DFT results

Formula; System; Method; Remark; Result
model of the native oxide film on cobalt, wurtzite CoO(0001) with bridging OH at a surface density of 5.7 nm⁻²; "reaction O-H* + Hf(NMe2)4 → O-Hf(NMe2)3* + HNMe2 (Hf(NMe2)4 = tetrakis(dimethylamido)hafnium) at a full inhibitor layer of acetylacetone (enol) (bound by Hacac + OH* → C5H7O2* + H2O; 2.8 per nm²), 1.40 nm² cell"; optB88-vdW//r2SCAN+rVV10; "not checked against measurements; from a constrained structure, not a true saddle; the true top may be higher; this method nearly closes the oxide's gap"; "transition-state energy (relative to the separated reactants) 0.56 eV; activation barrier (from the adsorbed state) 1.49 eV"
bare W(110) slab; "reaction Hf(NMe2)4 → Hf(NMe2)3* + NMe2* (Hf(NMe2)4 = tetrakis(dimethylamido)hafnium) at a full inhibitor layer of diethyl sulfide (bound by Et2S → C2H5S* + C2H5*; 2.7 per nm²), less one molecule per cell,, 1.48 nm² cell"; r2SCAN+rVV10; "not checked against measurements; from a constrained structure, not a true saddle; the inhibitors move aside, over an unknown barrier; the top may be a constrained point on the way into the layer"; "transition-state energy (relative to the separated reactants) -0.18 eV; shift of the transition-state energy by the inhibitor (inhibited less uninhibited surface, each at its best site) 3.40 eV"